Simulation summary

rev-vdW-DF2 gives the band of the Mo-O stretch of O bonded to Mo (one mode per cell) at the reacting site after the step O-MoOCl3* + H2O → O-MoOCl2(OH)* + HCl (earlier: MoOCl4 binds at O-H and loses Cl as HCl) on hydroxylated α-cristobalite SiO2(101) (single silanols, 4.9 OH/nm²) (1.6 nm² cell) (remark: such values missed their lab check in r2SCAN+rVV10; the product may have lower forms) a harmonic frequency ω of 1026 cm⁻¹.
r2SCAN+rVV10 gives the band of the skeletal bend at CH bonded to two C and Pt (mixed with the skeletal bend at Pt bonded to eight C; bend of CH bonded to two C and Pt; one mode per cell) at the reacting site after the step Pt(MeCp)Me3 → C9H15Pt* + H* (Pt(MeCp)Me3 dissociates at a C-H bond of the ring's methyl) on clean Ir(111) (1.0 nm² cell) (remark: such values missed their lab check in r2SCAN+rVV10; the product may have lower forms) a harmonic frequency ω of 818 cm⁻¹.
r2SCAN+rVV10 predicts that the band of the wag of BH2 bonded to Ge (one mode per cell) at the reacting site after the step BH3(g) → BH2* + H* (at two bonded surface atoms (bare Ge and bare Ge)) on otherwise hydrogen-terminated Si(110) surface (1.3 nm² cell) (remark: the product may have lower forms) has a harmonic frequency ω of 865 cm⁻¹ and a harmonic vibrational frequency upon H-to-D isotopic substitution of 679 cm⁻¹.
RPBE at r2SCAN's lattice predicts that nitrogen at an interstitial site (N_i) in zinc-blende gallium(III) arsenide in F-43m (charge 0, C2v symmetry, local vibrational mode: the 2nd highest of 3) has a harmonic wavenumber for a supercell of 64 lattice sites with single-k-point sampling of 648 cm⁻¹.
PBEsol at r2SCAN's lattice gives B on Ga's site next to Sc on Ga's site in wurtzite GaN in P63mc (charge 0, Cs symmetry, local vibrational mode: the highest of 6) a harmonic frequency ω of 781 cm⁻¹.
rev-vdW-DF2 gives the band of the antisymmetric N-C stretch of CH2 bonded to C and N (mixed with the rock of CH3 bonded to C; one mode per cell) at the reacting site before the step O-H* + O-SiH2(NEt2)* → (O)2SiH2* + HNEt2 (earlier: SiH2(NEt2)2 binds at O-H and loses NEt2 as HNEt2) on a-InGaZnO4 terminated by OH at an areal density of 6.9 nm⁻² (1.2 nm² cell) (remark: such values missed their lab check in r2SCAN+rVV10; one small patch, and a learned potential made the glass) a harmonic frequency ω of 1152 cm⁻¹.
rev-vdW-DF2 predicts that the band of the bend of OH bonded to two Hf (the 3rd highest in wavenumber of 5 such; 2 modes per cell) at the reacting site after the step O-H* + O-HfCl3* → (O)2HfCl2* + HCl (earlier: HfCl4 binds at O-H and loses Cl as HCl) on amorphous HfO2 with 6.7 OH per nm² (1.2 nm² cell) (remark: such values missed their lab check in r2SCAN+rVV10; one small patch, and a learned potential made the glass; the product may have lower forms) has an intensity-weighted mean harmonic frequency of 779 cm⁻¹.
PBEsol predicts that the band of the Si-N stretch of NH2 bonded to Si (mixed with the motion of the slab's own bonds; the higher in wavenumber of 2 such; one mode per cell) at the reacting site after the step N-H* + HfCl4 → N-HfCl3* + HCl on NH2/NH-terminated amorphous Si3N4 (4.3 NH2/nm², 4.3 NH/nm²) (1.2 nm² cell) (remark: such values missed their lab check in r2SCAN+rVV10; one small patch, and a learned potential made the glass; the product may have lower forms) has a harmonic frequency ω of 887 cm⁻¹.